First-principles data

compound; symmetry; functional; result
trigonal KSn2H; P3m1; r2SCAN meta-GGA; calculated Eg^dir 0.78 eV
hexagonal RbLiTe; P6_3/mmc; HSE06 hybrid DFT; "calculated Eg^dir 2.88 eV; density 3.56 g/cm3; formation energy with respect to competing phases 40 meV per atom"
GeTe; Pnma; HSE06 hybrid DFT; calculated Eg^dir 0.84 eV
LiTaO2; P63/mmc; HSE06 hybrid DFT; calculated Eg^dir 2.84 eV
orthorhombic BiGaO3; Cmcm; HSE06 hybrid DFT; "calculated Eg^dir 3.63 eV; density 8.00 g/cm3; formation energy with respect to competing phases 365 meV per atom"
orthorhombic Li3Au(OH)2; Pmmn; HSE06 hybrid DFT; calculated Eg^dir 2.36 eV
KHBr2; I4/mcm; HSE06 hybrid DFT; "calculated Eg^dir 5.54 eV; density 2.87 g/cm3"
orthorhombic Sc2UO5F2; Cmmm; HSE06 hybrid DFT; calculated Eg^dir 4.06 eV
tetragonal Sr4PbO5; I4/m; HSE06 hybrid DFT; calculated Eg^dir 3.52 eV
orthorhombic AgMoO2(AsO4); P2_12_12_1; HSE06 hybrid DFT; calculated Eg^dir 3.00 eV
tetragonal SrBrCl; P4/nmm; HSE06 hybrid DFT; "calculated Eg^dir 5.65 eV; density 3.87 g/cm3; formation energy with respect to competing phases 37 meV per atom"
monoclinic Zn2GaTe3I; Cm; HSE06 hybrid DFT; calculated Eg^dir 1.83 eV